Computed values

When the recoil ejection of CuCl from the surface of pristine Cu(110) after an uptake of 8.4 Cl atoms nm⁻² (outward-normal kick to the whole CuCl group incl. shared ligands, 7 Cu-Cu, 1 Cu-Cl and 2 Cl-Cu bonds to the surface, Cu 1.82 Å below the highest atom, 0.72 nm² cell, 0 K) is calculated with DFT-r2SCAN, the average net atomic charge (Bader) per Cl atom bonded to it before the recoil is applied is -0.51 e and the average net atomic charge (Bader) per Cu atom bonded to it before the recoil is applied is 0.14 e.